DFT results

orthorhombic HfWSi [Pnma], (102) facet / r²SCAN / surface energy: 2.82 J/m2
orthorhombic Sc3Ge2S [Immm], (103) facet / r²SCAN / surface energy: 0.85 J/m2
hexagonal Y6CoBi2 [P-62m], (0001) facet, spin-restricted / r²SCAN / surface energy: 0.99 J/m2
hexagonal WC, (10-11) facet / r²SCAN / surface energy: 4.05 J/m2 [expt.: WC (P-6m2): mean surface energy 2.8 J/m²]